DFT results

[HSE06-D3(BJ)//r2SCAN+rVV10] dimerized Si(100)-(2×1) with one terminal Si-H bond per dimer atom, etch step (*Si)2(*SiH)SiH → the surface without it + SiH2(g) (SiH2 leaving, with its neighbour's H), computational cell spanning 1.18 nm² in the surface plane (remark: its k-points omit Γ, so the gap may be too wide; the saddle covers only part of the step): computed thin-slab bandgap (transition state, surface states included) = 1.35 eV
[r2SCAN on r2SCAN+rVV10 geometries] SiO2 (amorphous, Si:OH = 6:1, model formula Si36O75H6), reaction Si-O + H2S → Si-SH + H-O of one molecule with one Si-O bond, single typical site: bond length 1.61 Å, Si under attack with 4 O neighbors, departing O with 2 Si neighbors and a bond angle of 156° (remark: not checked against measurements; the glass is a bond-switching model): energy of the pre-reaction complex relative to the gas-phase molecule and the bare glass = 0.13 eV
[ωB97M-V//r2SCAN+rVV10] GaAs(110), with one OH on each top Ga and one H on each top As, etch step *Ga + *OH + HCl(g) → *Ga-Cl + H2O(g) (HCl turning OH into H2O), 1.35 nm² cell (remark: not checked against measurements; the surface is metastable, as it has a lower form): reaction energy from the separated reactants to the separated products = -0.84 eV, reaction energy to the adsorbed products, referenced to the separated reactants, excluding desorption = -1.24 eV, desorption energy of the product molecule = 0.40 eV
[LAK on r2SCAN geometries] amorphous In-Ga oxide (In:Ga = 2:1), O atom (bonded to 3 Ga; 2.70 Å from the defect) at an O vacancy holding one H (charge +1; as H on metal; the missing O was bonded to 2 In and 2 Ga; nearest metals Ga at 1.8 Å, Ga at 2.6 Å, In at 2.7 Å, Ga at 3.5 Å and Ga at 3.5 Å) (remark: such values missed their lab check; a learned potential made the glass; includes a lasting rearrangement of the glass): C_Q(¹⁷O) = 4.78 MHz